Simulation summary

r²SCAN gives a (110)-oriented intermetallic RhCo surface (I4_1/amd, tetragonal) (7.7-Å-thick slab) an electron work function of 4.58 eV.